Simulation summary

Q: What does DFT-PBEsol give for InScLi2O4 (100) in No. 119 (d_slab = 8.5 Å)?
A: The ionisation energy is 5.34 eV.

Q: What does PBEsol+D3(BJ) give for a sheet of ordered As2S1.5Se1.5 in No. 8 (1 ML)?
A: The ionisation energy is 5.30 eV.

Task: estimate the r²SCAN+D4 result for a sheet of Bi3SbS6 (remark: doubtful).
Answer: ionisation energy 5.64 eV

Task: estimate the DFT-PBEsol result for a sheet of BiSb3Se2Te4.
Answer: ionisation energy 5.07 eV

Q: What does PBE+D3(BJ) give for BiSrO2Cl (100) in No. 63 (d_slab = 8.5 Å)?
A: The ionisation energy is 5.68 eV.

Task: estimate the DFT-PBEsol result for PbCaF4 (010) in No. 11 (d_slab = 3.8 Å).
Answer: ionisation energy 7.09 eV

Q: What does PBE+D3(BJ) give for Al2GaAs3 (100) in No. 119 (d_slab = 8.0 Å)?
A: The ionisation energy is 5.12 eV.

Task: estimate the DFT-PBE result for a sheet of ordered InBr0.5Cl0.5 (remark: doubtful).
Answer: ionisation energy 4.82 eV

Task: estimate the DFT (LDA) result for a sheet of PbSiCTe in No. 160 (2-layer) (remark: doubtful).
Answer: ionisation energy 4.26 eV

Task: estimate the HSE06@PBE result for C (110) in No. 227 (d_slab = 7.5 Å, hydrogen termination).
Answer: ionisation energy 3.73 eV

Task: estimate the DFT (LDA) result for the (111) surface of cubic K2PtBr6 in Fm-3m (17.3 Å film).
Answer: ionisation energy 6.28 eV

Task: estimate the DFT-PBE result for ordered GaP0.5As0.5 (100) in No. 31 (d_slab = 4.0 Å).
Answer: ionisation energy 5.63 eV